Simulation summary

Calculations on triclinic CsSnS3 in P-1, triclinic with HSE06 hybrid DFT yield a computed minimum direct energy gap of 2.86 eV, a computed band gap with SOC of 2.72 eV and a computed minimum vertical band gap in the presence of SOC of 2.86 eV. As measured, CsSnS3 (P-1) has a band gap of 2.44 eV (triclinic).